Computed values

| Crystal | System | Theory | Remark | Result |
|---|---|---|---|---|
| thermal ALD of RuSi using Ru3(CO)12 followed by SiH2Cl2 on Ru/Si-terminated CsCl-type RuSi(110) | doses: 10 Pa for 2 s then 100 Pa for 10 s, with 5 s purges | a mean-field microkinetic model on optB88-vdW//rev-vdW-DF2 (worse than guessing on published processes) | this model missed its lab check; growth from the precursor alone may be false; the model has no sink for the precursor's carbon, so any that stays limits growth; some by-products' volatility is assumed; unlimited, CVD-like growth from an endless supply of gas, off the film's composition, with solid C favoured | net Ru growth per cycle (100 °C) 1.1 atoms/nm²; net Si growth per cycle (100 °C) 1.7 atoms/nm²; net Ru growth per cycle (200 °C) 650 atoms/nm²; net Si growth per cycle (200 °C) 970 atoms/nm²; net Ru growth per cycle (400 °C) 140000 atoms/nm²; net Si growth per cycle (400 °C) 210000 atoms/nm² |
| sublimation 1/2 Cu2(iPr-amd)2(s) → CuC8H17N2(g) | 4 formula units per primitive cell of the C2/c molecular crystal | r²SCAN+rVV10//rev-vdW-DF2 | the same calculation in rev-vdW-DF2 missed its lab check on differences between like compounds | static sublimation energy (no vibrations) 312.4 kJ/mol; sublimation enthalpy at 298 K 304.6 kJ/mol |
| dissociation of adsorbed Al(C2H5)2I into Al(C2H5)2* and I* on Al-terminated θ-CuAl2(001) | - | harmonic transition-state theory on r²SCAN+rVV10//rev-vdW-DF2 | the same calculation in rev-vdW-DF2 missed its lab check on barriers | log10 of the forward rate constant in s⁻¹ (200 °C) 10.0; log10 of the forward rate constant in s⁻¹ (300 °C) 10.4; log10 of the forward rate constant in s⁻¹ (400 °C) 10.7; log10 of the backward rate constant in s⁻¹ (300 °C, per site at unit coverages) 10.8; log10 of the reaction probability per collision from the gas (300 °C) 0.0 |
| Cu2O(100) with 5.6 bridging OH per nm² (a model of copper's native oxide), carrying the product of O-H* + MoCl5 → O-MoCl4* + HCl | reaction MoCl4* + H2 → MoHCl3* + HCl, 1.43 nm² supercell | r²SCAN+rVV10 | not checked against measurements | reaction energy (from the separated reactants to the adsorbed products) 1.04 eV; reaction energy (from the separated reactants to the separated products) 1.40 eV; desorption energy of the gaseous product 0.36 eV |